Computed values

1. In3S4 (I4_1/amd), In-site Al (Al_In) (4-fold site), 1 in 12: r2SCAN a-axis length 7.665 angstrom, length of lattice vector c 11.36 angstrom, ⟨dNN⟩ (dopant site, 4-fold coordination) 2.288 angstrom, volume change per atom -0.989 %
2. Pt2B (Fddd): r2SCAN a-axis length 6.668 angstrom, lattice constant b 8.785 angstrom, length of lattice vector c 10.76 angstrom, volumetric mass density 16.90 g/cc, average distance from each atom to its closest neighbor 2.165 angstrom, shortest nearest-neighbor distance 2.165 angstrom
3. Hg3Zn2Te5 (C2), Ga substituting for Hg (site 2 of 2), 1 in 9: r2SCAN a-axis length 14.24 angstrom, lattice constant b 6.392 angstrom, length of lattice vector c 10.07 angstrom, ⟨dNN⟩ (dopant site, 4-fold coordination) 2.740 angstrom, volume change per atom -0.059 %
4. BaCu3O4 (Cmmm), Rb substituting for Ba, 1 in 4: r2SCAN a-axis length 5.478 angstrom, lattice constant b 10.95 angstrom, length of lattice vector c 4.040 angstrom, ⟨dNN⟩ (dopant site, 8-fold coordination) 2.959 angstrom, volume change per atom 1.414 %
5. BaTi2Nb2O6 (Cmmm), N substituting for O (6-fold site), 1 in 18: r2SCAN a-axis length 5.800 angstrom, lattice constant b 5.814 angstrom, length of lattice vector c 8.242 angstrom, ⟨dNN⟩ (dopant site, 2-fold coordination) 1.863 angstrom, volume change per atom 0.641 %
6. TiSn3S8 (P3m1), S-site As (As_S) (site 6 of 8), 1 in 24: r²SCAN+D3(BJ) a-axis length 3.603 angstrom, length of lattice vector c 23.82 angstrom, ⟨dNN⟩ (dopant site, 3-fold coordination) 2.696 angstrom, volume change per atom 0.528 %
7. Ag2FeSnS4 (Fmm2), Sn-site Ge (Ge_Sn), 1 in 4: PBEsol a-axis length 7.681 angstrom, lattice constant b 7.688 angstrom, length of lattice vector c 11.62 angstrom, ⟨dNN⟩ (dopant site, 4-fold coordination) 2.302 angstrom, volume change per atom -1.666 %
8. Au2Ag7 (P-31m), Au-site Ni (Ni_Au), 16.7% Ni: r2SCAN a-axis length 5.003 angstrom, length of lattice vector c 7.073 angstrom, ⟨dNN⟩ (dopant site, 12-fold coordination) 2.843 angstrom, volume change per atom -1.666 %
9. FeNiAl2 (P4/mmm): r2SCAN a-axis length 2.875 angstrom, length of lattice vector c 5.601 angstrom
10. C14 Fe2W, W-site Hf (Hf_W), 8.33% Hf: PBEsol (remark: doubtful) a-axis length 4.632 angstrom, length of lattice vector c 7.673 angstrom, ⟨dNN⟩ (dopant site, 16-fold coordination) 2.789 angstrom, volume change per atom 0.952 %
11. NbW3S5Te3 (P3m1): r²SCAN+rVV10 a-axis length 3.340 angstrom, length of lattice vector c 26.05 angstrom
12. copper metasilicate (Pmma), Si-site Cr (Cr_Si), 1 in 8: r²SCAN+rVV10 (remark: not the ground state) a-axis length 8.457 angstrom, lattice constant b 2.853 angstrom, length of lattice vector c 4.652 angstrom, ⟨dNN⟩ (dopant site, 4-fold coordination) 1.780 angstrom, volume change per atom 0.193 %